Within harmonic transition-state theory on optB88-vdW//rev-vdW-DF2, the reaction Al(EtCp)* → Al* + (EtCp)* on Al/Ru-terminated RuAl(110) (remark: the same calculation in rev-vdW-DF2 missed its lab check on barriers; the barrier may be too low, as DFT didn't follow the whole path; DFT didn't follow the whole path) is found to have a 200 °C forward rate constant, log10(k/s⁻¹) of 7.1, a 300 °C forward rate constant, log10(k/s⁻¹) of 8.0, a 400 °C forward rate constant, log10(k/s⁻¹) of 8.7, a lg(k_rev/s⁻¹) at 300 °C, site-normalised, unit coverages of 7.7 and a log10 of the reaction probability per incident gas molecule at 300 °C of 0.0.